compound & symmetry & functional & G [GPa] & Young's modulus (Y) [GPa] \\
\hline
Mg2CdZnS4 & I-42m & r²SCAN+rVV10 & 22 & 59 \\
Ba$_2$GeS$_4$ & #62 & r²SCAN & 12 & 32 \\
ordered LaI$_{1.5}$Cl$_{1.5}$ & #8 & r²SCAN & 9 & 22 \\
CaFe2O4-type BaDy$_2$O$_4$ & - & r²SCAN & 65 & 166 \\